Calculated properties

r2SCAN gives the (101) tetragonal Cu7Se4 surface [I41/amd] (remark: perhaps lowered by a distortion) a surface energy of 0.38 J/m2.

r2SCAN gives the (104) tetragonal Ba2CdS2F2 surface [P42/nmc] a surface energy of 0.51 J/m2.

r2SCAN+rVV10 gives the (001) tetragonal NbS surface [I41md] a surface energy of 1.44 J/m2.

r2SCAN gives the (201) monoclinic Ba16OsW7O40 surface [Cm] (remark: may be polar) a surface energy of 0.55 J/m2.

r2SCAN gives the (20-21) hexagonal LaNi4B surface [P6/mmm] (treated as non-magnetic) a surface energy of 1.81 J/m2.

r2SCAN predicts that the (01-12) rhombohedral CaHgO2 surface [R-3m] has a surface energy of 0.48 J/m2.

r2SCAN gives the (111) orthorhombic RuGaAl surface [Fdd2] (remark: may be polar) a surface energy of 2.01 J/m2.

r2SCAN+rVV10 predicts that the (232) triclinic LiZn3InS5 surface [P1] has a surface energy of 0.70 J/m2.

r2SCAN gives the (011) surface of Ca5MgWO6F6 [P1] a surface energy of 0.75 J/m2.

r2SCAN+rVV10 gives the (01-13) surface of RaPb2TeSe2 [P-3m1] a surface energy of 0.39 J/m2.

r2SCAN predicts that the (10-10) rhombohedral Sn2(CN2)3 surface [R-3c] has a surface energy of 0.30 J/m2.

r2SCAN gives the (01-15) surface of YOsIr [R-3m] a surface energy of 2.21 J/m2.

r2SCAN+rVV10 gives the (101) monoclinic HfNb3Se2 surface [C2/m] a surface energy of 0.71 J/m2.

r2SCAN predicts that the (100) cubic ordered Sn0.125Ge0.875 surface [P-43m] has a surface energy of 0.99 J/m2.

r2SCAN predicts that the (11-20) surface of Fe5Co4Si [R-3m] has a surface energy of 2.59 J/m2.

r2SCAN gives the (001) orthorhombic Sr5GaO2 surface [Cmmm] a surface energy of 0.41 J/m2.

r2SCAN+rVV10 gives the (0001) rhombohedral Na2Zr8N9 surface [R-3m] a surface energy of 0.53 J/m2.

r2SCAN predicts that the (010) orthorhombic Sc3HfP4 surface [Cmmm] has a surface energy of 0.87 J/m2.

r2SCAN predicts that the (0001) trigonal LaAlSi2 surface [P-3m1] has a surface energy of 0.87 J/m2.

r2SCAN predicts that the (0001) hexagonal W2RuN surface [P-6m2] has a surface energy of 2.60 J/m2.

LDA gives the (010) orthorhombic Zr2IrAu2Zn surface [Amm2] a surface energy of 1.42 J/m2.

r2SCAN predicts that the (130) monoclinic LaVO4 surface has a surface energy of 0.65 J/m2.

r2SCAN gives the (130) monoclinic ScMoGaGe3 surface [C2] a surface energy of 1.20 J/m2.

r2SCAN gives the (110) surface of D022 TaAl3 [I4/mmm] a surface energy of 2.02 J/m2.

r2SCAN gives the (0001) trigonal CaMgCdP2 surface [P3m1] a surface energy of 0.68 J/m2.

r2SCAN+rVV10 gives the (001) tetragonal CsLiCdSe2 surface [I-4m2] (remark: may be polar) a surface energy of 0.94 J/m2.

r2SCAN gives the (131) monoclinic Mg4TiTaN6 surface [C2] a surface energy of 0.95 J/m2.

r2SCAN+rVV10 gives the (0001) trigonal Bi3Al3W2Se13 surface [P312] a surface energy of 0.12 J/m2.

r2SCAN gives the (011) triclinic PbGe51 surface [P1] a surface energy of 1.04 J/m2.

r2SCAN gives the (111) cubic Nd2Zr2O7 surface [Fd-3m] (remark: may be polar) a surface energy of 1.58 J/m2.

r2SCAN gives the (10-12) surface of HfZr2WC4 [P63/mmc] (remark: perhaps lowered by a distortion) a surface energy of 2.73 J/m2.

r2SCAN gives the (21-31) surface of Hf3TaWSi3N [P6322] a surface energy of 2.47 J/m2.